Simulation summary

ordered Cd0.2Hg0.8Te(100) slab in I-4m2, 4.6 Å thin film
functional: PBEsol
electron affinity: 3.75 eV